crystal & symmetry & case & method & strain energy E$_s$ [meV/atom] & average in-plane stress (σ$_{xx}$ + σ$_{yy}$)/2 (tensile > 0) [GPa] \\
\hline
PbSn$_2$Se$_3$ & Immm, orthorhombic & (001)-plane biaxial strain: +2.25% & r2SCAN+rVV10 & 8.447 & 2.062 \\
Sc2Ga3 & Immm & +0.5% biaxial strain in the (100) plane & PET-OMAD-S (machine-learned potential) & 0.405 & 0.712 \\